DFT results

Calculations on free holes in 2H-MoS2 [P6_3/mmc] with PBEsol on HSE06 bands yield a density of states mass of all valleys at 300 K of 0.71 m_e, an effective density of states at 300 K of 1.5 ×10¹⁹ per cm³, a modelled Seebeck coefficient at 1e18 per cm3 at 300 K of 400 μV/K, a modelled highest power factor at 300 K of 28 μW/(cm K²), an electronic permittivity of 10.7 and a static permittivity of 10.8.
With r²SCAN+rVV10, we obtain for the potassium bismuth scandium telluride K2BiScTe4 [P2/m] a rms displacement along one axis at 0 K (K) of 0.065 Å, a rms displacement along one axis at 0 K (Bi) of 0.038 Å, a rms displacement along one axis at 0 K (Sc) of 0.052 Å and a rms displacement along one axis at 0 K (Te) of 0.041 Å.